First-principles data

Interstitial chlorine (Cl(i)) diffusion in Hf in P63/mmc, No. 194 (in the (001) plane, along the fastest axis) was studied in PBEsol + harmonic transition-state theory on rescaled r²SCAN geometries and vibrations (remark: not checked against measurements), where its log₁₀ D (D in m²/s) at 100 °C equals -30.9, its log₁₀ D (D in m²/s) at 400 °C equals -19.8, its log₁₀ D (D in m²/s) at 800 °C equals -14.6, its activation energy for diffusion from the Arrhenius slope at 400 °C equals 1.85 eV and its log10 D0 (D0 in m²/s, T = 400 °C) equals -5.9.

The reaction O-H* + ZnEt2 → O-ZnEt* + C2H6 (first ligand exchange) on wurtzite ZnO(10-10), hydroxylated with 3.0 nm⁻² terminal OH, 3.0 nm⁻² bridging OH and 3.0 nm⁻² H2O (1.34 nm² supercell) was studied in rev-vdW-DF2//r²SCAN+rVV10 (remark: r2SCAN+rVV10 missed its lab check on barriers), where its ΔE‡ (from the adsorbed state) equals 0.57 eV, its apparent activation energy (TS relative to the separated reactants) equals 0.01 eV, its activation energy of the reverse reaction starting from the adsorbed products equals 1.51 eV and its energetic span δE, max(Ej − Ei) with state j after state i, desorption included equals 0.57 eV.

Within r²SCAN molecular dynamics, the recoil ejection of F from the surface of hydroxylated monoclinic HfO2(001), with 7.6 bridging OH per nm², then modified (OH replaced by F: 0.9 per nm²) (T = 0 K, cell area A = 1.06 nm², E_recoil = 9.518 eV, outward and ⊥ surface, F bound to 2 substrate Hf atoms, height −0.60 Å relative to the topmost atom, single trajectory) (remark: the fragment may still share charge with the slab where its flight was stopped) is found to have a magnetisation integrated within the F's atomic spheres at t = 5.58 fs of 0.00 μ_B, a magnetisation integrated within the F's atomic spheres at t = 11.61 fs of 0.00 μ_B, a magnetisation integrated within the F's atomic spheres at t = 17.13 fs of 0.00 μ_B, a magnetisation integrated within the F's atomic spheres at t = 24.39 fs of 0.00 μ_B, a magnetisation integrated within the F's atomic spheres at t = 32.31 fs of 0.00 μ_B and a magnetisation integrated within the F's atomic spheres at t = 39.35 fs of 0.00 μ_B.

The iron–magnesium complex (Fe(Ga)–Mg(Ga)) in beta-Ga2O3 in C2/m, No. 12 (charge 0, spin 2, on the Ga site with 6 O at a mean 2.00 Å and the Ga site with 6 O at a mean 2.00 Å, about C1 symmetry, nucleus: O with 3 Ga at 1.86 to 2.07 Å and 1 Fe at 2.10 Å, 2.1 Å from the atom with the most spin) was studied in r²SCAN on HSE06 geometries, where its e²qQ/h for ¹⁷O equals -2.44 MHz and its spin density integrated over the atom's Voronoi cell equals 0.104 electrons.

Within r²SCAN molecular dynamics, the recoil ejection of MoS from the surface of S/Mo(110) at a coverage of 7.2 atoms/nm² (outward-normal kick to the whole MoS group incl. shared ligands, 10 Mo-Mo, 1 Mo-S and 3 S-Mo bonds to the surface, Mo 1.72 Å below the highest atom, 0.84 nm² cell, 0 K, single trajectory at 11.58 eV recoil) is found to have a maximum retarding force on the recoiling MoS fragment of 5.13 eV/Å, a MoS displacement along the outward normal at peak force of 0.560 Å, a θ of ejected MoS (from the normal, on clearing the surface) of 18 deg, a parallel kinetic energy E∥ of MoS on clearing the surface of 0.09 eV, a kinetic energy of MoS in its center-of-mass frame as it clears the surface of 0.04 eV and an Ek(slab) when the MoS gets clear of the surface of 0.76 eV.

Within r2SCAN, a Zn atom (neighbours O at 1.95, 1.97 and 1.98 Å; H at 1.68 Å; nearest metal Zn at 2.96 Å; 1.68 Å from the defect) at an O vacancy holding one H (charge 0; as H on metal; the missing O was bonded to 4 Zn; nearest metals Zn at 2.0 Å, Zn at 2.0 Å, Zn at 2.1 Å, Zn at 2.3 Å and Zn at 3.5 Å) in a-GaZnO (Ga:Zn = 1:5) (remark: a learned potential made the glass; it may ionize in a larger cell; this form is never the stable one in HSE06) is found to have a Ns↑ − Ns↓ in the atom's PAW sphere of 0.006 electrons, a l = 1 projected spin population in the atom's PAW augmentation sphere of 0.008 electrons and a d-orbital spin population in the atom's PAW sphere of 0.003 electrons.

A loss peak (mostly the antisymmetric Si-H stretch of SiH2 bonded to two Ge) in the infrared difference spectrum (after less before, reacting groups only, field normal to the surface, 20 cm-1 line width) of the step SiH2* → SiH* + H* (bridging neighbouring atoms of two dimers in one row (Ge and Ge)) on otherwise clean Si(001)-2×1, with its top layer of Ge (2.4 nm² surface cell) was studied in r²SCAN+rVV10 (remark: the product may have lower forms), where its band position (harmonic approximation) equals 2179 cm-1.

the reaction Ta(N(CH3)2)4(NH3)* → Ta(HN(CH3)2)(N(CH3)2)3(NH2)* on N-terminated ε-TaN(10-11) was studied in rev-vdW-DF2 (remark: this method missed its lab check; a reactant or product has no intact minimum; further bonds break past the saddle), where its energy barrier for the surface reaction from the adsorbed initial state equals 0.80 eV.

Within CCSD(T)//ωB97X-D3(BJ), the gas-phase dissociation SnMe(OMe)2 → Sn(OMe)2 + CH3 (remark: not checked against measurements) is found to have a bond dissociation energy (BDE) at 0 K of 0.73 eV.

the reaction CH3CH2C* → CH3CHC* + H* on Si-terminated Mo5Si3(110) was studied in r²SCAN+rVV10//rev-vdW-DF2 (remark: not checked against measurements), where its ΔE of reaction with adsorbates at infinite separation equals -0.03 eV.

Within r²SCAN on HSE06 geometries, a manganese atom occupying an indium lattice site in ZB InP (charge -1, spin 5/2, about Td symmetry, nucleus: Mn with 4 P at 2.48 Å, part of the defect and with the most spin) (remark: transition-metal guests' couplings missed their lab check; the orbital term is left out, and may be large) is found to have a ⁵⁵Mn Fermi contact parameter of -33.4 MHz and a ⁵⁵Mn anisotropic hyperfine coupling b (A∥ = a + 2b) of 0.00 MHz.

A Bi atom (in C6H18BiClSbSi2; bonded to Cl and Sb, and to O of the surface) of the adsorbed product of the step O-BiCl2* + Sb(SiMe3)3 → O-BiCl(Sb(SiMe3)2)* + SiMe3Cl (earlier: BiCl3 binds at O-H and loses Cl as HCl) on α-cristobalite SiO2(101) with 4.9 single silanols per nm² (coverage 0.61 per nm²) was studied in r²SCAN ΔSCF on r²SCAN+rVV10 geometries (remark: its lab check passed, but had no case like this; its calibration, in a metal, may not carry over; the product may have lower forms; less sure, as electrons probably drifted into a level that the hole pulls down), where its binding energy Eb of the bismuth 4f7/2 level with respect to the vacuum level of the surface without adsorbates (calibrated to one measured line) equals 164.51 eV.

Within r²SCAN+rVV10, the reaction O-Zr(C5H5)(NMe2)2* + H2O → O-Zr(C5H5)(NMe2)(OH)* + HNMe2 (co-reactant's ligand exchange; following O-H* + ZrCp(NMe2)3 → O-Zr(C5H5)(NMe2)2* + HNMe2; the grafted Zr is bonded to two O of the surface) on OH-terminated amorphous InGaZnO4 (6.9 OH/nm²) (1.16 nm² supercell) (remark: one patch of a glass that a learned potential made) is found to have a zero-point energy correction to the adsorption energy before reaction of 0.12 eV and a change in the reaction energy on including ZPE, for separated reactants going to separated products of 0.03 eV.

The carbon–vacancy complex (C(Ge)–V(Ge)) in alpha-Ge (lowest-energy configuration for each charge state) was studied in r2SCAN, where its lowest diagonal component of the elastic dipole tensor in its principal axes, for charge state -2 and a Fermi level at the valence band edge (positive if it swells the crystal) equals -21.7 eV, its elastic dipole P_mid (intermediate eigenvalue, positive for outward expansion of the crystal), charge -2, EF = VBM equals -13.7 eV and its P1 in the -2 charge state for EF = Ev (elastic dipole principal values ordered P1 ≥ P2 ≥ P3, positive for dilatation of the crystal) equals -7.3 eV.

Within RPBE on rescaled PBEsol geometries, a Ni(701) slab in Fm-3m, No. 225 (stepped surface with (100) terraces, unreconstructed) (remark: not checked against measurements) is found to have an E_surf of 2.05 J m-2. Experimentally, Ni (Fm-3m) has a mean surface energy of 2.28 J/m².

Within r²SCAN+rVV10, a lone F ad-atom on Al(110) is found to have a d_min(adatom–Al) at the saddle point of the lowest-energy hopping path of 1.75 Å, a height h at the TS of the most favorable hop, above the top atom of the clean surface of 1.45 Å, a Bader charge at the saddle point of the lowest-barrier hop of -0.97 e and an adatom spin moment magnitude (Hirshfeld) at the lowest-barrier hopping saddle point of 0.00 μ_B.

A Ga atom (bonded to 4 O; 3.76 Å from the defect) at an O vacancy with one H 2.8 Å away (charge -1; as H on metal; the missing O was bonded to 3 Ga; the metals nearest to the vacant site are Ga at 1.5 Å, Ga at 1.6 Å, Ga at 2.3 Å, Ga at 2.9 Å and Ga at 3.1 Å) in a-GaZnO (Ga:Zn = 5:1) was studied in LAK on r²SCAN geometries (remark: such values missed their lab check; a learned potential made the glass; metals trap two of the electrons), where its ⁷¹Ga quadrupole coupling constant (C_Q) equals 24.4 MHz.

An O atom (bonded to 3 Al at 1.75 to 1.85 Å; 3.1 Å from the defect's centre; 1.9 Å into the amorphous Al2O3 from the interface) at an As dangling bond (backed by two Ga and one As) (charge -1; 0.7 Å into the GaAs from the interface) in a stack of Al2O3 on As-terminated GaAs(001) was studied in HSE06 ΔSCF (remark: atoms' shifts narrowly missed their lab check; one small model of the interface), where its O 1s chemical shift from the average binding energy in the bulk-like region of the amorphous Al2O3 in the absence of the defect equals 0.03 eV.

NiCl(ads) on (Al,Ni)-terminated NiAl(110) with Cl preadsorbed at 7.5 nm⁻² (supercell area of 0.94 nm²) was studied in optB88-vdW//rev-vdW-DF2 (remark: the same calculation in rev-vdW-DF2 missed its lab check on clean surfaces), where its energy of formation from Ni(s), HCl(g) and H2(g) equals -0.29 eV and its coverage-induced change in adsorption energy from the clean surface (positive if weaker) equals 0.30 eV.

the first transition state in the aqueous cleavage of the Si-O bond of Si(CH3)2-O in the ring Si(CH3)2O(SiH2O)3 (a cluster model of a low-k organosilicate) by HF2⁻ (3 further explicit waters, etchant at 1 mol/L, associative path; at this point: Si-F forms) was studied in ωB97M-V/SMD//B3LYP-D4, where its Wiberg bond order between the central Si and the leaving O equals 0.57, its IAO charge on the central Si atom equals 1.68 e, its q_IAO(leaving O) equals -1.02 e and its Si-F WBO (bond being formed) equals 0.22.

Within r²SCAN on r²SCAN+rVV10 geometries, a C atom (bonded to H and 2 C, and to Ru of the surface; one of 4 alike) of intact adsorbed CpH on clean Ru(0001) (adsorbed at a surface density of 0.99 × 10¹⁴ per cm²) is found to have an atoms-in-molecules (AIM) charge on C in the ground state of -0.09 e, a final-state partial charge on C from Bader analysis, including the charge of the core hole of -1.14 e, a Bader electron gain ΔN of the adsorbate in response to core ionization (overestimates the transferred charge) of 0.81 and a spread of initial-state C 1s binding-energy shifts over like sites (maximum minus minimum) of 0.26 eV.

Within r2SCAN, the oxygen–selenium complex (O(S)–Se(S)) in molybdenite (MoS2) in P63/mmc, No. 194 (2H phase, at the experimental lattice parameters, q = 0) (remark: such values missed their lab check, which had only other elements) is found to have an initial-state Mo 3d BE shift vs. pristine bulk (one atom, 3.5 Å from defect center) of 0.24 eV, an initial-state Mo 3d BE shift vs. pristine bulk (one atom, 3.6 Å from defect center) of -0.05 eV, an initial-state S 2p core-level shift (CLS) in binding energy vs. pristine bulk, mean over 2 atoms 4.1 Å from the defect centre of -0.04 eV, an initial-state S 2p core-level shift (CLS) in binding energy vs. pristine bulk, mean over 2 atoms 4.2 Å from the defect centre of 0.01 eV and an initial-state S 2p BE shift vs. pristine bulk (one atom, 4.7 Å from defect center) of -0.04 eV.

Within r²SCAN ΔSCF, the germanium–tantalum complex (Ge(Zr)–Ta(Zr)) in m-ZrO2 (charge -1, atom: O with 1 Ta at 2.07 Å and 2 Zr at 2.15 to 2.17 Å, 2.1 Å from the defect) (remark: such values missed their lab check) is found to have an O 1s core-level shift relative to the same site in the perfect crystal of -0.58 eV, an O 1s core-level binding energy shift relative to the average over O sites in the perfect crystal of -0.36 eV, an O 1s initial-state CLS vs. the equivalent site in defect-free bulk of -0.43 eV and a ΔEB(O 1s) due to final-state effects (vs. the same site in the pristine host) of -0.15 eV.

Within HSE06 ΔSCF, a Zr atom (bonded to 6 O at 2.05 to 2.38 Å; 2.1 Å from the defect's centre; 4.9 Å into the amorphous Hf0.5Zr0.5O2 from the other interface) at an O vacancy (charge -2; 5.6 Å into the amorphous Hf0.5Zr0.5O2 from the interface) in a stack of amorphous Hf0.5Zr0.5O2 on amorphous SiO2 (remark: atoms' shifts narrowly missed their lab check; one small model of the interface; includes a wider rearrangement of the stack) is found to have a Zr 3d chemical shift relative to the same atom in the absence of the defect of -2.22 eV.

An unsupported 0.62-nm-thick nanosheet with (110) faces, made of CoSi in P213, No. 198 (Si-terminated 12-layer film, both faces cut 0.58 Å above the next Co/Si layer, one-sided ordered F adsorption of 3.7 atoms/nm² on top, at 300 K, conduction along [1-10]) was studied in PBEsol on rescaled r²SCAN geometries (remark: not checked against measurements; functionals differ widely on its moments), where its width-normalised ballistic conductance for a chemical potential shift of -0.2 eV equals 1.27 G₀/nm, its width-normalised ballistic conductance for a chemical potential shift of -0.1 eV equals 2.34 G₀/nm, its width-normalised ballistic conductance for a chemical potential shift of +0.1 eV equals 3.46 G₀/nm and its width-normalised ballistic conductance for a chemical potential shift of +0.2 eV equals 3.11 G₀/nm.

Within B3LYP-D4/C-PCM, the transition state in the aqueous cleavage of the Zr-O bond of Zr(OH)2F-OZr(OH)3 (a cluster model of ZrO2) by OH⁻ (3 further explicit waters, etchant at 1 mol/L, hydrolysis; at this point: Zr-O breaks) is found to have an imaginary-mode frequency νi (magnitude) of 91 cm-1.

A Ga atom (bonded to 4 O; 3.01 Å from the defect) at an O vacancy holding two H (charge 0; as two H on metals; the missing O was bonded to 1 Ga and 2 Zn; nearest metals Ga at 1.9 Å, Zn at 1.9 Å, Zn at 2.1 Å, Zn at 3.1 Å and Ga at 3.3 Å) in amorphous In-Ga-Zn oxide (In:Ga:Zn = 1:1:2) was studied in HSE06 on r²SCAN geometries (remark: such values missed their lab check; a learned potential made the glass), where its ⁷¹Ga quadrupole coupling constant (C_Q) equals -17.2 MHz.

Vacancy-mediated migration of manganese in MoP in P-6m2, No. 187 (P sublattice, paired with V_P, rich limits at the elemental references or the onset of spontaneous vacancy formation, other compounds not considered) was studied in PBEsol on r²SCAN geometries (remark: the same calculation in r2SCAN missed its lab check; an upper bound; diffusion in real samples may be far faster), where its Q with thermal equilibrium vacancies (Mo-rich limit) equals 3.48 eV and its Q with thermal equilibrium vacancies (P-rich limit) equals 5.01 eV.

Within PBEsol + harmonic transition-state theory on rescaled r²SCAN geometries and vibrations, O migration by the interstitial mechanism in ZrB2 in P6/mmm (in the fastest direction, within the (001) plane, under 1 bar each of H2O and H2, as if the solution stayed dilute and no compound formed) (remark: not checked against measurements) is found to have a common logarithm of the permeability coefficient in atoms per metre per second at 100 °C of -45.3, a common logarithm of the permeability coefficient in atoms per metre per second at 400 °C of -16.1 and a common logarithm of the permeability coefficient in atoms per metre per second at 800 °C of -2.3.

A Ga atom (bonded to 5 O at 1.86 to 2.03 Å) in a-InGaO (In:Ga = 1:5) (pristine, quenched model 4) was studied in r²SCAN with semicore states (remark: such values missed their lab check; a learned potential made the glass), where its ⁷¹Ga quadrupole coupling constant (C_Q) equals -13.5 MHz.

the reaction Al(CH3)3Cl* → Al(CH3)2Cl* + CH3* on Al/Cu-terminated θ-CuAl2(101) was studied in optB88-vdW//rev-vdW-DF2 (remark: this method puts whole depositions too far uphill), where its ΔE of reaction with adsorbates at infinite separation equals -0.69 eV.

Within rev-vdW-DF2, the band of the O-H stretch of weakly hydrogen-bonded OH bonded to two Al (one mode per cell) at the reacting site before the step O-MoCl4* + H2O → O-MoCl3(OH)* + HCl (earlier: MoCl5 binds at O-H and loses Cl as HCl) on hydroxylated α-Al2O3(0001), with 15.3 bridging OH per nm² (1.4 nm² cell) is found to have a mean bond distance of the stretching bonds of 0.974 Å.